With DFT-r2SCAN, we obtain for TaV2Ga (space group P4/mmm) a gallium 4p occupation number per atom of 2.6 and a mean energy of the filled gallium 4p states measured from the Fermi level of -2.99 eV.
With DFT-r2SCAN, we obtain for Al2 Ba3 In4 (space group C2/m) an aluminum 3p occupation number per atom of 2.5 and a mean energy of the filled aluminum 3p states measured from the Fermi level of -1.82 eV.
With DFT-r2SCAN, we obtain for Fr3 O4 Pt2 (space group Cmcm) a platinum 5d occupation number per atom of 8.2, a mean energy of the filled platinum 5d states measured from the valence band edge of -2.78 eV, an oxygen 2p occupation number per atom of 5.0 and a mean energy of the filled oxygen 2p states measured from the valence band edge of -3.68 eV.
With r2SCAN+rVV10, we obtain for Ag1 Cl6 Fr2 In1 (space group Fm-3m) a silver 4d occupation number per atom of 9.9, a mean energy of the filled silver 4d states measured from the valence band edge of -1.83 eV, an indium 5s occupation number per atom of 0.8, a mean energy of the filled indium 5s states measured from the valence band edge of -6.91 eV, an indium 5p occupation number per atom of 1.4 and a chlorine 3p occupation number per atom of 5.6.